RhVTa₂ (P4₂/mmc, no. 131), substitutional W impurity at the Ta site (W(Ta)), site fraction 1/16 by DFT-HSE06 → density of states within about 0.4 eV of the Fermi energy 0.585 states/eV per atom
In₂CrSe₄ (Imma, no. 74), neutral antisite Cr on the In sublattice (Cr(In)) (6-fold site), 28-atom simulation cell by HLE17 → density of states within about 0.4 eV of the Fermi energy 0.274 states/eV per atom, spin polarization P close to the Fermi level 85.84 %, net magnetic moment of the simulation cell (spin only) 18.88 μB, largest single-site spin moment (m_max) 3.888 μB
Zr2NiAsP (P63/mmc), neutral Ni-on-Zr antisite, 30-atom cell by DFT-r2SCAN → density of states within about 0.4 eV of the Fermi energy 0.368 states/eV per atom
Nb₅Si₂P (Fmmm, no. 69) by SOGGA11 → density of states within about 0.4 eV of the Fermi energy 0.526 states/eV per atom
Hf₈C₄N₃ (C2/m, no. 12), neutral antisite N on the C sublattice (N(C)) (site 2 of 3), 30-atom simulation cell by HISS → density of states within about 0.4 eV of the Fermi energy 0.167 states/eV per atom
W₂NbS₃Te₃ (Cm, no. 8), neutral W vacancy (V(W)) (10-fold site), 27-atom simulation cell by r2SCAN+rVV10 → density of states within about 0.4 eV of the Fermi energy 0.405 states/eV per atom
AlCuRhSc (F-43m, no. 216) by DFT-r2SCAN → density of states within about 0.4 eV of the Fermi energy 0.517 states/eV per atom
Y8Sn5Bi (I-4), neutral Bi-on-Y antisite (site 1 of 2), 28-atom cell by DFT-PBEsol → density of states within about 0.4 eV of the Fermi energy 0.581 states/eV per atom